First-principles data

According to r2SCAN, S₃Sc₂ (Fddd) has a B/G of 1.48, a P-wave velocity VP of 6.37 km s⁻¹, a sound velocity vT (shear mode) of 3.80 km s⁻¹, an average acoustic velocity of 4.21 km s⁻¹, a Debye temperature θD of 451 K and an amorphous limit of the lattice thermal conductivity of 1.0 W/(m·K).
At the r2SCAN level, C₂RuU₂ (I4/mmm) (remark: metallic, and in good metals electrons carry most of the heat) shows a B/G of 3.55, a P-wave velocity VP of 4.32 km s⁻¹, a sound velocity vT (shear mode) of 1.95 km s⁻¹, an average acoustic velocity of 2.20 km s⁻¹, a Debye temperature θD of 267 K and an amorphous limit of the lattice thermal conductivity of 0.76 W/(m·K).